NbRh3 (Pm-3m, #221), grain-boundary-free, perfectly rough surfaces (p = 0), orientationally averaged / RPBE + a Boltzmann size-effect model (remark: not checked against measurements; its bulk resistivity comes from a calculation that missed its lab check) / thin-film resistivity at 295 K and 5 nm thickness 18.9 μΩ·cm / thin-film resistivity at 295 K and 10 nm thickness 14.5 μΩ·cm / thin-film resistivity at 295 K and 20 nm thickness 12.0 μΩ·cm / thin-film resistivity at 295 K and 50 nm thickness 10.5 μΩ·cm
orthorhombic dinickel silicide, single-crystalline, (101) top surface, I ∥ [010], specularity parameter p = 0 at all surfaces / r2SCAN + a Boltzmann size-effect model (remark: not checked against measurements; its bulk resistivity comes from a calculation that missed its lab check) / thin-film resistivity at 295 K and 5 nm thickness 29.0 μΩ·cm / thin-film resistivity at 295 K and 10 nm thickness 22.7 μΩ·cm / thin-film resistivity at 295 K and 20 nm thickness 19.5 μΩ·cm
HfNi2Si2 (I4/mmm, #139), (110) single crystal, in-plane transport perpendicular to [1-10], fully diffuse surface scattering (p = 0) / r2SCAN + a Boltzmann size-effect model (remark: not checked against measurements; its bulk resistivity comes from a calculation that missed its lab check) / thin-film resistivity at 295 K and 5 nm thickness 15.3 μΩ·cm / thin-film resistivity at 295 K and 10 nm thickness 11.8 μΩ·cm / thin-film resistivity at 295 K and 20 nm thickness 9.93 μΩ·cm
Sc2RuIn (P4/mmm, #123), single-crystalline, (001) top surface, I ∥ [100], specularity parameter p = 0 at all surfaces / r2SCAN + a Boltzmann size-effect model (remark: not checked against measurements; its bulk resistivity comes from a calculation that missed its lab check) / thin-film resistivity at 295 K and 5 nm thickness 27.4 μΩ·cm / thin-film resistivity at 295 K and 10 nm thickness 23.2 μΩ·cm / thin-film resistivity at 295 K and 20 nm thickness 20.7 μΩ·cm
γ-MoNi3, (111) surface on top, [10-1] current flow, single-crystal, purely diffuse surfaces, a the shorter of the a and b axes / r2SCAN + a Boltzmann size-effect model (remark: not checked against measurements; its bulk resistivity comes from a calculation that missed its lab check) / thin-film resistivity at 295 K and 5 nm thickness 78.8 μΩ·cm / thin-film resistivity at 295 K and 10 nm thickness 64.9 μΩ·cm / thin-film resistivity at 295 K and 20 nm thickness 57.7 μΩ·cm
B2 rhodium aluminide (Pm-3m, #221), grain-boundary-free, perfectly rough surfaces (p = 0), orientationally averaged / r2SCAN with spin–orbit coupling + a Boltzmann size-effect model (remark: not checked against measurements; its bulk resistivity comes from a calculation that missed its lab check) / thin-film resistivity at 295 K and 5 nm thickness 19.8 μΩ·cm / thin-film resistivity at 295 K and 10 nm thickness 13.0 μΩ·cm / thin-film resistivity at 295 K and 20 nm thickness 9.04 μΩ·cm / thin-film resistivity at 295 K and 50 nm thickness 6.30 μΩ·cm
L21 Ni2ZrAl, (110) single crystal, in-plane transport perpendicular to [1-10], fully diffuse surface scattering (p = 0) / RPBE + a Boltzmann size-effect model (remark: not checked against measurements; its bulk resistivity comes from a calculation that missed its lab check; the lattice has imaginary phonons at 295 K in one or more functionals) / thin-film resistivity at 295 K and 5 nm thickness 64.5 μΩ·cm / thin-film resistivity at 295 K and 10 nm thickness 61.9 μΩ·cm / thin-film resistivity at 295 K and 20 nm thickness 60.5 μΩ·cm
Laves phase Mg2Cu3Si, (10-11) single crystal, in-plane transport perpendicular to [-12-10], fully diffuse surface scattering (p = 0) / r2SCAN + a Boltzmann size-effect model (remark: not checked against measurements; its bulk resistivity comes from a calculation that missed its lab check) / thin-film resistivity at 295 K and 5 nm thickness 15.7 μΩ·cm / thin-film resistivity at 295 K and 10 nm thickness 11.3 μΩ·cm / thin-film resistivity at 295 K and 20 nm thickness 8.64 μΩ·cm
B19 MoIr, single-crystalline, (101) top surface, I ∥ [010], specularity parameter p = 0 at all surfaces / r2SCAN + a Boltzmann size-effect model (remark: not checked against measurements; its bulk resistivity comes from a calculation that missed its lab check; the phonons aren't converged) / thin-film resistivity at 295 K and 5 nm thickness 17.1 μΩ·cm / thin-film resistivity at 295 K and 10 nm thickness 14.4 μΩ·cm / thin-film resistivity at 295 K and 20 nm thickness 12.8 μΩ·cm
L12 zirconium trialuminide (Pm-3m, #221), grain-boundary-free, perfectly rough surfaces (p = 0), orientationally averaged / r2SCAN + a Boltzmann size-effect model (remark: not checked against measurements; its bulk resistivity comes from a calculation that missed its lab check) / thin-film resistivity at 295 K and 5 nm thickness 18.9 μΩ·cm / thin-film resistivity at 295 K and 10 nm thickness 14.4 μΩ·cm / thin-film resistivity at 295 K and 20 nm thickness 12.0 μΩ·cm / thin-film resistivity at 295 K and 50 nm thickness 10.6 μΩ·cm
AlB2-type TaB2 (P6/mmm), (11-20) top surface, current along [0001], single crystal with fully diffuse surfaces / r2SCAN + a Boltzmann size-effect model (remark: not checked against measurements; its bulk resistivity comes from a calculation that missed its lab check) / thin-film resistivity at 295 K and 5 nm thickness 16.8 μΩ·cm / thin-film resistivity at 295 K and 10 nm thickness 13.8 μΩ·cm / thin-film resistivity at 295 K and 20 nm thickness 12.4 μΩ·cm
Pd2B (Pnnm, #58), single-crystalline, (010) top surface, I ∥ [001], specularity parameter p = 0 at all surfaces / r2SCAN + a Boltzmann size-effect model (remark: not checked against measurements; its bulk resistivity comes from a calculation that missed its lab check) / thin-film resistivity at 295 K and 5 nm thickness 65.6 μΩ·cm / thin-film resistivity at 295 K and 10 nm thickness 43.9 μΩ·cm / thin-film resistivity at 295 K and 20 nm thickness 32.5 μΩ·cm